DFT results

zinc aluminate spinel [Fd-3m], uniaxially strained by -1.5% along [111] by DFT-PBEsol => calculated band gap 3.94 eV